Simulation summary

Mg-Ti co-doped wurtzite Al0.75Sc0.25N with 8.33% Mg and 8.33% Ti on the cation sites, σ = 0, Al28Sc12Ti4Mg4N48 SQS (one configuration), homogeneous P reversal, wurtzite → h-BN-like → inverted wurtzite by DFT-PBEsol (remark: not checked against measurements) → switching barrier 32.9 meV per formula unit, energy of the reversed state relative to the start, with the dopants left in place 10.2 meV per formula unit, spontaneous polarization (half the charge switched along c) 105.5 μC/cm²
polar orthorhombic (Pca21) ZrO2 with In on 6.25% of the cation sites and compensating vacancies on 1.56% of the O sites, (001) film, in-plane biaxial strain 0%, a single quasi-random Zr30In2O63 configuration, best (lowest) unconstrained path found for reversing P in 32 f.u. by DFT-PBEsol (remark: not checked against measurements; its saddle is one of uniform reversal) → switching barrier 30.6 meV per formula unit
Mg-Hf co-doped wurtzite AlN with 8.33% Mg and 8.33% Hf on the cation sites, (0001) film, -1% biaxial strain, Al40Mg4Hf4N48 SQS cell, homogeneous polarization switching via the h-BN-like structure by DFT (LDA) (remark: not checked against measurements) → switching barrier 368.0 meV per formula unit, energy of the reversed state relative to the start, with the dopants left in place 5.3 meV per formula unit, spontaneous polarization (half the charge switched along c) 130.8 μC/cm²
polar orthorhombic (Pca21) Hf0.5Zr0.5O2 with La on 3.12% of the cation sites and F on 1.56% of the anion sites, stress-free, one quasi-random Zr16Hf15LaO63F cell, lowest unconstrained path found for polarization reversal in 32 formula units by DFT-r2SCAN (remark: not checked against measurements) → switching barrier 51.9 meV per formula unit
polar orthorhombic (Pca21) HfO2 with La on 6.25% of the cation sites and compensating vacancies on 1.56% of the O sites, (111) thin film, in-plane biaxial strain -1%, one Hf30La2O63 quasirandom supercell, homogeneous ferroelectric switching with the path passing through the tetragonal polymorph by DFT (LDA) (remark: not checked against measurements; the tetragonal structure is distorted) → switching barrier 77.1 meV per formula unit, energy of the reversed state relative to the start, with the dopants left in place 48.0 meV per formula unit, spontaneous polarization (half the charge switched along c) 51.2 μC/cm²
polar orthorhombic (Pca21) ZrO2 with Er on 6.25% of the cation sites and compensating vacancies on 1.56% of the O sites, (111) film, in-plane biaxial strain +2%, a single quasi-random Zr30Er2O63 configuration, best (lowest) unconstrained path found for reversing P in 32 f.u. by DFT-r2SCAN (remark: not checked against measurements) → switching barrier 9.7 meV per formula unit
polar orthorhombic (Pca21) Hf0.5Zr0.5O2 with N on 3.12% of the anion sites and compensating vacancies on 1.56% of the O sites, (111) film at -2% biaxial strain, one quasi-random Hf16Zr16O61N2 cell, uniform polarization reversal with the polar and spacer layers swapping roles by HSE06 on r2SCAN+rVV10 geometries (remark: not checked against measurements) → switching barrier 57.0 meV per formula unit
cation-codoped polar orthorhombic Hf0.5Zr0.5O2 containing Al (12.5% of cation sites) and Mo (6.25% of cation sites), unstressed, a single quasi-random Hf13Zr13Al4Mo2O64 supercell, uniform P reversal in which polar and spacer layers trade places by r2SCAN+rVV10 (remark: not checked against measurements; another path to the same state is lower) → switching barrier 19.4 meV per formula unit